Computed values

[WC] ordered Mg₀.₂₅Cd₀.₇₅ in #59, same cell size and shape as MgAg₃: calculated band gap = 0.00 eV [experiment: unstrained Mg0.25Cd0.75 (DO_19, P63/mmc): band gap 0 eV (a metal, no gap)]
[DFT-r2SCAN] Sc₅Co₄Ga in #123: volume = 16.3 Å³ per atom